DFT results

DD-RSH-CAM with spin-orbit coupling predicts that BiBr3Se2Sn2 in Cmc21 has a calculated Eg of 1.53 eV. GW (G0W0@r2SCAN) predicts that O2STb2 in P-3m1 (remark: 4f levels left out) has a calculated Eg of 4.79 eV. DFT (PBE) predicts that the tungsten boride WB6 in P63/mmc has a calculated Eg of 0.00 eV. r2SCAN meta-GGA predicts that the yttrium magnesium silicide Y2MgSi2 in P4/mbm has a calculated Eg of 0.00 eV. DD-r2SCANH with spin-orbit coupling predicts that the barium indium phosphide Ba3In2P4 in C2/c has a calculated Eg of 2.03 eV. HSE06 hybrid DFT predicts that InAlS2 in I4/mcm has a calculated Eg of 0.06 eV. r2SCAN meta-GGA predicts that TmMg3 intermetallic in Fm-3m (remark: 4f levels left out) has a calculated Eg of 0.00 eV. DFT (PBE) gives CsFe2O3Cl in R3m a calculated Eg of 1.11 eV. HSE06 hybrid DFT predicts that K3SeS2 in P31m has a calculated Eg of 2.11 eV. r2SCAN meta-GGA gives the strontium osmium boride SrOs2B2 in Fddd a calculated Eg of 0.00 eV. HSE06 hybrid DFT gives NbSe2Cl2 in P-1 a calculated Eg of 1.87 eV. r2SCAN meta-GGA predicts that the lithium copper vanadium oxide LiCu2VO4 in Pc has a calculated Eg of 1.32 eV.